Simulation summary

a mean-field microkinetic model on optB88-vdW//rev-vdW-DF2 (worse than guessing on published processes) gives TaSi2 growth by thermal ALD on the silicon-terminated (10-12) surface of TaSi2 with Ta((CH3)3CN)(N(CH3)2)3 as the first precursor and SiH3N(CH3)2 as the second (doses: 10 Pa for 2 s then 100 Pa for 10 s, with 5 s purges) (remark: this model missed its lab check; growth from the precursor alone may be false; the model has no sink for the precursor's carbon, so any that stays limits growth; saturation is unsure, as dense layers rebuild the surface; no growth of TaSi2, with solid Si3N4 favoured; that may be false, as this functional puts deposition too far uphill) a net Si GPC at 100 °C of 0.00 atoms/nm², a net Ta GPC at 100 °C of 0.00 atoms/nm², a net Si GPC at 200 °C of 0.00 atoms/nm² and a net Ta GPC at 200 °C of 0.00 atoms/nm².
a mean-field microkinetic model on RPBE//rev-vdW-DF2 (worse than guessing on published processes) predicts that the TiCl4/SiCl4/H2 thermal ALD process for TiSi2 on Si-terminated C54 TiSi2(111) (doses: 10 Pa for 2 s then 100 Pa for 10 s then 100 Pa for 10 s, with 5 s purges) (remark: this model missed its lab check; saturation is unsure, as dense layers rebuild the surface; no growth of TiSi2; that may be false, as this functional puts deposition too far uphill) has a net Si GPC at 400 °C of 0.00 atoms/nm² and a net Ti GPC at 400 °C of 0.00 atoms/nm².